Crystal, Space group, Case, Theory, Atomic volume [Å³/atom]
ordered Ba0.25Sr0.5Ca0.25O, Cmmm, -2.4% biaxial strain in the (001) plane, PET-OMat-S (machine-learned potential), 17.2